- orthorhombic Mo2PdSi3 in No. 38, with the lattice vectors of Mo2GeSi3: DFT (r2SCAN) (remark: without LO-TO splitting) top optical phonon 345 cm-1